DFT results

HfTiNi2Si2 (R3m), -1.5% (0001) biaxial strain, out-of-plane dimension fixed by MACE-MPA-0+D3(BJ) (machine-learned potential) → energy relative to the unstrained cell 8.563 meV/atom, mean in-plane stress, positive in tension -6.462 GPa